Simulation summary

Mg2CdZnSe4 (I-42m) was studied in PET-OMat-S (machine-learned potential), where its ΔE_f equals -0.95 eV per atom.